Simulation summary

MgGa2(0001) [P6_3/mmc], 3.4 Å film; DFT-PBEsol; electron work function: 4.20 eV
YPd2Sn(10-10) [P6_3/mmc], 11.8 Å film; optB86b-vdW; electron work function: 3.79 eV
Mg4AuZn3(10-10) [R-3m], 5.3 Å film; DFT (LDA); electron work function: 4.02 eV
BaPtGe3(100) [I4mm], 6.8 Å film; BEEF-vdW; electron work function: 3.79 eV
CoIn2, (101) film, about 8 Å thick, with Ir for the outermost Co; DFT-HSE06 (remark: doubtful: the cells may be in different spin or electronic states, so their differences needn't come from the stated change); electron work function: 4.40 eV
ScZnIn2 [Cmcm], (001) surface, 9.9 Å film; mBEEF; electron work function: 4.07 eV
MgPd8(100) [I4/mmm], 12.4 Å film; DFT-HSE06; electron work function: 4.58 eV
D019 Co3Pt(0001), 6.1 Å film; r²SCAN+rVV10; electron work function: 5.00 eV
Pd5Sn(010) [Cmmm], 11.4 Å film; DFT-HSE06; electron work function: 4.83 eV
TiV2Mo(110) [Fm-3m], 6.5 Å film; DFT (LDA); electron work function: 4.36 eV
Sc3BiTe2(110) [I4/mmm], 8.8 Å film; r²SCAN+D3(BJ)-ATM; electron work function: 3.32 eV
WRh3(311) [Pm-3m], 10.4 Å film; DFT-r2SCAN; electron work function: 4.52 eV